The neutral point defect Vac$_\text{O}$ in monoclinic ZrHfO$_4$ in P2$_1$, no. 4 (2a site (0.04, 0.25, 0.73), O-rich conditions) was studied in r2SCAN, where its formation energy equals 6.37 eV.